Computed values

compound, symmetry, case, functional, result
hafnium tungsten titanium oxide HfWTi2O8, Imm2, uniaxial [010] strain of -2.4%, r²SCAN, length of lattice vector a 6.574 angstrom; lattice parameter b 6.516 angstrom; c lattice constant 6.197 angstrom; crystal density 7.332 g/cc; mean nearest-neighbour (NN) spacing 1.973 angstrom; shortest Ti–neighbor distance in the first coordination shell 1.962 angstrom
NbV3O8, Cm, spins ferromagnetic, GGA-PBEsol, length of lattice vector a 12.03 angstrom; lattice parameter b 3.775 angstrom; c lattice constant 6.471 angstrom; crystal density 4.408 g/cc; mean nearest-neighbour (NN) spacing 1.844 angstrom; β (conventional cell) 106.6 °